When the Bi_Si defect in La4Si2Sb (I-42d) (1 in 8) is calculated with mBEEF, the electronic density of states near the Fermi level (within about 0.4 eV) is 0.753 states/eV per atom.
When Co substituting for Cu in CsNpCuS3 (Cmcm) (1 in 6) is calculated with DFT-HSE06, the electronic density of states near the Fermi level (within about 0.4 eV) is 0.001 states/eV per atom, the net spin magnetization integrated over the cell is 20 Bohr magnetons and the max. atomic spin moment m_s is 2.910 Bohr magnetons.
We ran r2SCAN-L on the H_i^{0} defect in PbCoRuO6 (P312) (27-atom cell) and found that its electronic density of states near the Fermi level (within about 0.4 eV) is 0.398 states/eV per atom, its spin polarization ratio near the Fermi energy is 36.23 %, its net spin magnetization integrated over the cell is 4.284 Bohr magnetons and its max. atomic spin moment m_s is 1.149 Bohr magnetons.
We ran DFT-HSE06 on the Al_Ti^{0} defect in Al2Ti6N (P-3m1) (27-atom cell) and found that its electronic density of states near the Fermi level (within about 0.4 eV) is 0.579 states/eV per atom.
We ran DFT-PBEsol on the In_Mg defect in Zn4Cu2Mg (I4/mmm) (1 in 4) and found that its electronic density of states near the Fermi level (within about 0.4 eV) is 0.301 states/eV per atom.
We ran DFT (LDA) on a neutral Al vacancy (next to 9 Al and 3 Cu) in MoCuAl10 (P-1) (36-atom cell) and found that its electronic density of states near the Fermi level (within about 0.4 eV) is 0.480 states/eV per atom.
When Pd2MoGe3 (Pmc2_1) is calculated with AM05, the electronic density of states near the Fermi level (within about 0.4 eV) is 0.315 states/eV per atom.
When Cl substituting for O in Zr3O (R-3c) (1 in 8) is calculated with DFT-r2SCAN, the electronic density of states near the Fermi level (within about 0.4 eV) is 0.579 states/eV per atom.
When Fe5Mn3Nb8 (Pm-3m) is calculated with DFT (LDA), the electronic density of states near the Fermi level (within about 0.4 eV) is 0.989 states/eV per atom, the spin polarization ratio near the Fermi energy is 36.07 % and the max. atomic spin moment m_s is 1.058 Bohr magnetons.
When the V_Nb^{0} defect in CoCr3Nb2 (R-3m) (24-atom cell) is calculated with DFT-HSE06, the electronic density of states near the Fermi level (within about 0.4 eV) is 0.781 states/eV per atom.
When the Si_Ga defect (6-fold site) in Ga9Cu2Ca3 (Immm) (5.56% Si) is calculated with r2SCAN+SOC, the electronic density of states near the Fermi level (within about 0.4 eV) is 0.265 states/eV per atom.
When the O_N defect in hafnium mononitride (P6_3/mmc) (1 in 16) is calculated with DFT-r2SCAN, the electronic density of states near the Fermi level (within about 0.4 eV) is 0.186 states/eV per atom.